Simulation summary

crystal	case	method	remark	adsorption energy of the intact molecule, negative when bound [eV]
aminated (001) surface of monoclinic HfO₂ with bridging NH₂ and OH densities of 3.8 and 3.8 nm⁻², respectively	MoF6 adsorbed, 1.06 nm² cell	ωB97M-V//r2SCAN+rVV10	not checked against measurements; includes a surface proton's move; the slab has a lower form	-1.51